DFT results

- VMoSiGe (#25): DFT-PBEsol Debye temperature from elastic constants 384.6 K
- Mg7ZnGe4 (P-43m): DFT-PBEsol Debye temperature from elastic constants 396.3 K
- LiAgGa₂Te₄ (#121): DFT-PBEsol Debye temperature from elastic constants 179.4 K
- Nb₄AsP₃ (#25): DFT-HSE06 Debye temperature from elastic constants 529.3 K